Crystal  Space group  Case  Method  Remark  Surface energy [J/m²]
orthorhombic ScIn2N3(100) slab  Cmc21  slab thickness = 5.3 Å  DFT-LDA  doubtful: it includes the strain energy of another functional's geometry  1.6